tetragonal B1 Be4 (100) surface (P4/nmm), 5.0 Å thick | BEEF-vdW | workfunction: 4.90 eV
tetragonal Cd1 Li1 Rb1 S2 (I-4m2), neutral antisite lithium on the cadmium sublattice, 25-site supercell | GGA-PBEsol (remark: doubtful: the moment doesn't fit the electron count, so bands are partly filled on this k-mesh) | total magnetization of the cell: 0.503 μ_B | max. atomic spin moment ms: 0.048 μ_B
monoclinic Pt2 S2 Se4 Sn1 (Cm), neutral missing selenium atom (site 2 of 4), 36-site supercell | rVV10 (remark: doubtful: the average over energy may be far from the value at the Fermi level itself, and can even change the other way) | electronic DOS in a window of about ±0.4 eV centered on the Fermi energy: 0.216 states/eV per atom
rhombohedral ordered Hf0.5Ti0.5C (R3m), nitrogen on the carbon site (site 8 of 8), with 4.17% nitrogen | r²SCAN | electronic DOS in a window of about ±0.4 eV centered on the Fermi energy: 0.134 states/eV per atom
orthorhombic Co2 Cr1 Ir1 (010) surface (Cmcm), 8.8 Å thick | GGA-PBEsol (remark: doubtful) | electronic DOS in a window of about ±0.2 eV centered on the Fermi energy: 1.473 states/eV per atom | spin polarization P close to the Fermi level: 22.45 % | max. atomic spin moment ms: 1.907 μ_B
orthorhombic Al3 C4 Nb8 Ru1 (Imm2), neutral native ruthenium interstitial, supercell size: 32 atoms, reference: pure elements | HSE (remark: doubtful: it includes the strain energy of another functional's geometry) | ΔEf: 0.28 eV
trigonal B1 La2 Pd6 (0001) surface (P-3m1), 5.3 Å thick | GGA-PBEsol (remark: doubtful) | workfunction: 3.66 eV
trigonal Co1 Cu1 H6 K2 (11-20) surface (P-3m1), 8.3 Å thick | r²SCAN | IP: 3.17 eV
orthorhombic Al1 As1 Ga1 N1 (P2221) | r2SCAN+rVV10 | V/N: 15.9 Å3/atom
rhombohedral C4 Hf1 Ta2 W1 (R3m) | TPSS | electronic DOS in a window of about ±0.4 eV centered on the Fermi energy: 0.305 states/eV per atom
AlAsO4 (Cmmm), (100) surface, 6.0 Å film | r2SCAN+rVV10 | IP: 8.32 eV
Ga2 In2 Se3 Te1, neutral missing gallium atom (next to 1 In, 1 Se and 2 Te) in a sheet, supercell size: 32 atoms, reference: pure elements | vdW-DF2 (remark: doubtful: it includes the strain energy of another functional's geometry) | ΔEf: 2.17 eV
monoclinic ordered MoSe1.5Te0.5 (C2/m), freestanding sheet, 1L nanosheet | optB88-vdW | heat of formation: -0.44 eV per atom
In5PAs2Sb2 (I-4m2), (100) surface, 8.8 Å film | r²SCAN | IP: 4.82 eV
orthorhombic N4 Sc3 Zr1 (Cmmm), neutral missing zirconium atom, 32-site supercell | r²SCAN | electronic DOS in a window of about ±0.4 eV centered on the Fermi energy: 0.011 states/eV per atom
Nb2Mn3Ge (P63/mmc), Bi substituting for Ge, 25% Bi | DFT-LDA | electronic DOS in a window of about ±0.4 eV centered on the Fermi energy: 1.183 states/eV per atom | spin polarization P close to the Fermi level: 37.96 % | total magnetization of the cell: 10.5 μ_B | max. atomic spin moment ms: 1.012 μ_B
monoclinic As3 Ba2 Cd2 (C2/m), aluminum on the cadmium site (site 2 of 2), substitution level 1/12 | r²SCAN | lattice parameter a: 17.26 Å | length of lattice vector b: 4.552 Å | lattice constant c: 12.85 Å | average bond length at the dopant site (4 nearest neighbors): 2.565 Å | ΔV_atom/V_atom: -0.307 %
K3Ta2BiO9 (P-3m1) | r²SCAN | lattice parameter a: 5.725 Å | lattice constant c: 7.018 Å
orthorhombic Au1 La5 Ru2 (Fmmm), neutral missing gold atom, supercell size: 32 atoms, reference: pure elements | r2SCAN+SOC | ΔEf: 2.42 eV
orthorhombic In6 Ti5 (001) surface (Immm), 19.8 Å thick | HSE | computed band gap Eg: 0.00 eV
L12 NbAl3 | DFT-LDA | electronic DOS in a window of about ±0.4 eV centered on the Fermi energy: 0.557 states/eV per atom
TaAs2 (C2/m) | rev-vdW-DF2 | computed energy gap between occupied and unoccupied states: 0.000 eV
rhombohedral Ca2 H1 N1 (11-20) surface (R-3m), 14.1 Å thick | HISS | computed band gap Eg: 2.20 eV
orthorhombic Na2 Pt1 Te2 (Cmc21), neutral missing sodium atom (8-fold site), supercell size: 30 atoms, reference: pure elements | PET-MAD-S 1.6+D3(BJ) (machine-learned potential) | ΔEf: 2.07 eV
orthorhombic MgSiN2 (Pna21), platinum on the silicon site, substitution level 1/8 | HSE | lattice parameter a: 5.361 Å | length of lattice vector b: 6.465 Å | lattice constant c: 5.034 Å | average bond length at the dopant site (4 nearest neighbors): 2.009 Å | ΔV_atom/V_atom: 3.160 %
rhombohedral B2 Ni1 O6 Si1 (R-3) | vdW-DF-C09 | max. atomic spin moment ms: 1.597 μ_B
tetragonal Ga1 Pd4 Y5 (P4/mmm), neutral interstitial boron atom, supercell size: 40 atoms, reference: pure elements | r²SCAN | ΔEf: 0.83 eV
TaV5C4 (C2/m) | OFR2 (remark: doubtful: it includes the strain energy of another functional's geometry) | heat of formation: -0.56 eV per atom
Ga4AlP2As3 (Imm2) | HSE12s | computed width of the largest electronic gap close to EF: 1.990 eV | computed energy gap between occupied and unoccupied states: 1.990 eV
cubic Ga2 Ni1 Pd1 V12 (Fm-3) | MACE-MPA-0 (machine-learned potential) | modulus of rigidity (Hill average): 51.27 GPa | VRH-averaged elastic modulus E: 135.9 GPa | highest Γ-point phonon frequency of the simulation cell: 172.2 cm^-1 | excess enthalpy over a mechanical mixture of Pm-3 V6GaNi and Pm-3 V6GaPd: -1.355 meV/atom | polycrystalline Poisson's ratio ν (Hill average): 0.326 | polycrystalline P-wave velocity: 5.289 km/s
hexagonal Al3 Cu1 Ge2 Zr3 (P-62m), neutral missing germanium atom, supercell size: 27 atoms, reference: pure elements | TM (remark: doubtful: it includes the strain energy of another functional's geometry) | ΔEf: 3.24 eV
trigonal S10 Sn2 Ti2 Zr1 (P3m1), nitrogen on the sulfur site (site 6 of 10), substitution level 1/30 | HSE06+D3(BJ) | computed width of the largest electronic gap close to EF: 1.140 eV | computed energy gap between occupied and unoccupied states: 1.140 eV | total magnetization of the cell: 1 μ_B | max. atomic spin moment ms: 0.753 μ_B